| Compound | Space group | System | Method | Average nearest-neighbor distance ⟨d$_{NN}$⟩ [angstrom] | Separation of the film's two opposite outermost atomic planes [angstrom] | Smallest interatomic separation [angstrom] |
|---|---|---|---|---|---|---|
| tetragonal CsO2 | I4/mmm | (100) surface, 6.7 Å film | PBE | 1.896 | 4.346 | 1.316 |